First-principles data

[optB88-vdW//rev-vdW-DF2] atomic iodine adsorbed as a layer on Al-terminated θ-CuAl₂(001), 1.46 nm² of surface per periodic cell (remark: not checked against measurements; the surface itself rearranges): adlayer formation energy per adsorbate at 7.5/nm², with gas-phase I2 as the reference state = -1.46 eV, adlayer formation energy per adsorbate at 8.2/nm², with gas-phase I2 as the reference state = -1.39 eV
[optB86b-vdW on r²SCAN geometries] divanadium nitride [#162], Co diffusing by the vacancy mechanism, at a V lattice site with a paired V vacancy, rich limits bounded by the pure elements or by spontaneously forming vacancies, no competing compounds included (remark: the same calculation in r2SCAN missed its lab check; a lower path may be missing; diffusion in real samples may be far faster): activation energy for diffusion including vacancy formation in the vanadium-rich limit = 5.04 eV, activation energy for diffusion including vacancy formation in the nitrogen-rich limit = 3.40 eV
[r²SCAN+rVV10] HfCl₄ adsorbed at the bare (10-10) facet of AlN, molecular adsorption, coverage 1.08 nm⁻² (remark: not checked against measurements): ΔE_ads (negative means binding) = -5.16 eV
[RPBE//rev-vdW-DF2] the reaction CHCC(C)CHCHC* + O* → CCHCHC(C)CC* + OH* on Ir(211) (remark: not checked against measurements): energy of reaction with all species adsorbed separately = 0.38 eV